Simulation summary

We ran PET-OMAD-S (machine-learned potential) on Sc4Mo4B5C (space group P1) and found that its transverse speed of sound in a polycrystal is 3.877 km/s and its elastic Debye temperature is 535.0 K.
We ran DFT-HSE06 on an Al3 As2 In1 Sb2(11$\bar{2}$0) slab (space group P3m1) (4.2 Å film) and found that its surface energy is 0.42 J/m2.
When a Cl6 Sr1 Th1(10$\bar{1}$0) slab (space group R$\bar{3}$) (7.8 Å film) is calculated with PET-OMat-S+D3(BJ) (machine-learned potential), the surface energy is 0.19 J/m2.
When the neutral nickel vacancy (V$_{Ni}$) in Mo6 Ni1 Pt1 (space group P4/mmm) (32-atom cell) is calculated with AM05, the density of states within about 0.4 eV of the Fermi level is 0.925 states/eV per atom.
We ran PBEsol+DMFT on Fe2NiP (space group P1) and found that its largest lasting moment of a d shell in the paramagnet is 1.910 μB and its largest instantaneous moment of a d shell is 2.397 μB.
When the (10-11) surface of SrOs2O6 (space group P-31m) (13.6 Å film) is calculated with r²SCAN+D3(BJ), the surface energy is 0.88 J/m2.
We ran DFT-r2SCAN on chromium at the tungsten position (Cr$_{W}$) in W1 Zn6 (space group Fm$\bar{3}$m) (1 in 4) and found that its lattice constant a is 7.591 Å, its mean distance from the doped site to its 12 nearest neighbours is 2.687 Å and its change in volume per atom is -0.957 %.
When indium at the scandium position (In$_{Sc}$) (site 2 of 2) in S3 Sc2 (space group Fddd) (1 in 16) is calculated with r²SCAN+D3(BJ)-ATM, the substitution energy is 4.10 eV.
We ran DFT-HSE06 on the (110) surface of FeRh5Ga4 (space group P4/mmm) (4.2 Å film) (remark: doubtful) and found that its spin polarisation near the Fermi level is -23.19 %.
When a Cu2 Nb1(110) slab (space group I4/mmm) (9.6 Å film) is calculated with r²SCAN+SOC, the work function is 4.24 eV.
We ran HISS+SOC on the (100) surface of KPdH (space group Cmcm) (5.4 Å film) and found that its electron affinity is 1.65 eV.
When Ag1 Cu5 Ni1 (space group I4mm) is calculated with DFT-PBEsol, the elastic constant C33 is 181.1 GPa, the elastic constant C44 is 89.97 GPa, the Poisson's ratio (Hill average) is 0.354, the longitudinal speed of sound in a polycrystal is 4.954 km/s, the transverse speed of sound in a polycrystal is 2.352 km/s and the elastic Debye temperature is 344.4 K.